| compound | functional | minimum interfacial distance [Å] | interfacial dipole shift [eV] |
|---|---|---|---|
| P6_3/mmc Lu(10-10)/Fm-3m CaO(100) | r²SCAN+rVV10 | 2.18 | 2.89 |